Computed values

At the revPBE level, the (100) surface of HfO2 (P42/nmc) (8.9 Å film) shows a surface energy of 1.24 J/m2. According to r²SCAN+rVV10, bcc Fe(0 0 1) surface (9.9 Å slab) (remark: doubtful: it includes the strain energy of another functional's geometry) has a surface energy of 2.61 J/m2. In the lab, Fe (α (bcc), Im-3m) shows a mean surface energy of 2.2 J/m². At the SevenNet-0 (machine-learned potential) level, rhombohedral CsGeBr₃(11-20) surface (8.0 Å slab) shows a surface energy of 0.03 J/m2. At the DFT (LDA) level, the (100) surface of Mg3H2Cl4 (I4/mmm) (14.6 Å film) (remark: doubtful: it includes the strain energy of another functional's geometry) shows a surface energy of 0.25 J/m2. At the rev-vdW-DF2 level, the (11-20) surface of MoWN2 (P-6m2) (4.3 Å film) (remark: doubtful: it includes the strain energy of another functional's geometry) shows a surface energy of 2.43 J/m2. At the PET-OMAD-S (machine-learned potential) level, MoTa(1 0 0) surface (Cmmm, #65) (11.2 Å slab) shows a surface energy of 3.36 J/m2. At the DFT-PBEsol level, C54 TiSi₂(0 0 1) surface (6.4 Å slab) shows a surface energy of 2.15 J/m2. According to DFT (LDA), w-BN(10-10) surface (8.8 Å slab) (remark: doubtful: it includes the strain energy of another functional's geometry) has a surface energy of 2.46 J/m2. At the DFT (LDA) level, BaSi₂(11-20) surface (P6/mmm, #191) (10.2 Å slab) shows a surface energy of 0.57 J/m2. According to DFT (LDA), WP₂(0 1 0) surface (Cmc2₁, #36) (16.8 Å slab) (remark: doubtful: it includes the strain energy of another functional's geometry) has a surface energy of 1.83 J/m2. According to WC, InScN₂(0 1 0) surface (C2/m, #12) (4.8 Å slab) (remark: doubtful: it includes the strain energy of another functional's geometry) has a surface energy of 2.46 J/m2. According to DFT-PBEsol, Ni₂MnGe₂(0 0 1) surface (Cmcm, #63) (9.9 Å slab) (remark: doubtful: it includes the strain energy of another functional's geometry) has a surface energy of 1.03 J/m2. According to DFT-PBE, Hg₂MgS₂Se(11-20) surface (P3m1, #156) (8.4 Å slab) (remark: doubtful: it includes the strain energy of another functional's geometry) has a surface energy of 0.29 J/m2. According to SevenNet-0 (machine-learned potential), Ga₃InP₄(11-20) surface (P3m1, #156) (5.9 Å slab) has a surface energy of 0.57 J/m2. According to RPBE, WC-type NbN(11-20) surface (P-6m2, #187) (11.8 Å slab) (remark: doubtful: it includes the strain energy of another functional's geometry) has a surface energy of 2.64 J/m2. At the MEAM (force field) level, Cu3Au-type Ni₃Pt(1 1 1) surface (4.2 Å slab) shows a surface energy of 1.61 J/m2.